Computed values

W31Ag (Fm-3m)
functional: DFT (r2SCAN)
crystal density: 18.91 g/cm³
E_compound − E_competing phases: 84 meV/atom
cohesive energy: 7.72 eV atom⁻¹
DOS at EF: 0.42 per eV per atom